DFT results

compound, symmetry, system, method, ground-state q_Bader(As) [e], Δq_Bader(As) relative to the pristine bulk [e]
zinc-blende GaAs, F-43m, "Se on As's site next to interstitial H, charge 0, atom: As with 4 Ga at 2.42 to 2.46 Å, 3.0 Å from the defect", DFT (r2SCAN), -0.67, 0.00